harmonic transition-state theory on rev-vdW-DF2 gives the reaction NH3* + F* → NH2* + HF* on Ru(0001) precovered with 5.9 N per nm² (lateral cell area: 1.02 nm²) (remark: this method missed its lab check on clean surfaces' barriers) a common logarithm of the rate constant of the forward reaction in s⁻¹ per site, at 200 °C and unit coverages of 0.3, a common logarithm of the rate constant of the forward reaction in s⁻¹ per site, at 300 °C and unit coverages of 2.5, a common logarithm of the rate constant of the forward reaction in s⁻¹ per site, at 400 °C and unit coverages of 4.0 and a log₁₀(k_−1/s⁻¹), reverse step, per site with θ = 1 for each reacting adsorbate, T = 300 °C of 8.3.